First-principles data

| formula | system | theory | remark | mean internuclear distance r of the bonds taking part in the stretch [Å] |
|---|---|---|---|---|
| bare MgO(100) | band of the symmetric C-H stretch of CH3 bonded to Mg and Si (one mode per cell) at the reacting site after the step SiMe3(NMe2) → SiMe3* + NMe2*, 1.4 nm² cell | HSE06-D3(BJ) | the product may have lower forms | 1.095 |
| amorphous SiO2 with 4.1 OH per nm² | band of the Si-O stretch of OH bonded to Si (mixed with the bend of OH bonded to Si; motion of the slab's own bonds; the higher in wavenumber of 2 such; one mode per cell) at the reacting site after the step O-H* + SiMe3(OMe) → O-SiMe2(OMe)* + CH4, 1.5 nm² cell | PBEsol | one small patch, and a learned potential made the glass; the product may have lower forms | 1.606 |